B3LYP-D4/C-PCM with 12 explicit outer waters predicts that aqueous [Cd(OH)4]²⁻ (tetrahedral, singlet) has a mean Cd–O(hydroxo) distance of 2.211 Å, an average number of hydrogen bonds donated to outer-sphere water molecules of 2.5 and an average number of hydrogen bonds accepted from outer-sphere water molecules of 8.